Calculations on Al5GaPAs5 in P3m1, trigonal with optB86b-vdW yield a computed direct band gap of 1.282 eV.